First-principles data

Within r²SCAN+rVV10 with HSE06 band edges, P21/m HfS3(001) on C2/c LiTa3O8(110) is found to have a VBM of HfS₃ relative to LiTa₃O₈ of 0.97 eV and a CBM of HfS₃ relative to LiTa₃O₈ of -1.99 eV.

cubic AlAs(110)/trirutile Bi₂MgO₆(110) was studied in r²SCAN+rVV10 with HSE06 band edges, where its VBM of AlAs relative to Bi₂MgO₆ equals 1.56 eV and its CBM of AlAs relative to Bi₂MgO₆ equals 2.48 eV.

Within r²SCAN+rVV10 with HSE06 band edges, Ia-3 AgSbF6(100) on P63mc AlN(10-10) is found to have a VBM of AgSbF₆ relative to AlN of -2.25 eV and a CBM of AgSbF₆ relative to AlN of -4.55 eV.

Within r²SCAN+rVV10 with HSE06 band edges, P-3m1 Pr2O2Se(0001) on P21 Te2O5(001) (remark: 4f levels left out) is found to have a VBM of Pr₂O₂Se relative to Te₂O₅ of 2.04 eV and a CBM of Pr₂O₂Se relative to Te₂O₅ of 1.70 eV.

Pa-3 FeS2(100) on F-43m ZnS(100) was studied in r²SCAN+rVV10 with HSE06 band edges, where its VBM of FeS₂ relative to ZnS equals 0.10 eV and its CBM of FeS₂ relative to ZnS equals -1.07 eV.

Within r²SCAN+rVV10 with HSE06 band edges, Ama2 Sr2SnS4(100) on R-3 Zn2SiO4(11-20) is found to have a VBM of Sr₂SnS₄ relative to Zn₂SiO₄ of 1.78 eV and a CBM of Sr₂SnS₄ relative to Zn₂SiO₄ of 0.52 eV.

F-43m AlP(110) on C2/m Zn2V2O7(021) was studied in r²SCAN+rVV10 with HSE06 band edges, where its VBM of AlP relative to Zn₂V₂O₇ equals 2.11 eV and its CBM of AlP relative to Zn₂V₂O₇ equals 0.92 eV.

Within r²SCAN+rVV10 with HSE06 band edges, P-3m1 La2O2Se(01-11) on Pmn21 Cu2MgSiS4(110) is found to have a VBM of La₂O₂Se relative to Cu₂MgSiS₄ of -0.29 eV and a CBM of La₂O₂Se relative to Cu₂MgSiS₄ of -0.13 eV.